DFT results

| formula | system | functional | remark | core-level Hf 4f7/2 binding energy (from the vacuum level of the adsorbate-free surface, calibrated to one measured line) [eV] |
|---|---|---|---|---|
| am-HfO2 with a surface F concentration of 6.7 at./nm² | surface Hf atom (bonded to 3 O and 3 F, and to As of the adsorbate; 2.7 Å below the adsorbate-free surface's top heavy atom) beside intact adsorbed AsH3, coverage = 0.84/nm2 | PBEsol ΔSCF on r2SCAN+rVV10 geometries | its lab check passed, but had no case like this; one small patch, and a learned potential made the glass; the surface is metastable, as it has a lower form; its calibration, in a metal, may not carry over; a bond of the surface opens; less sure for a transition metal in a compound | 22.13 |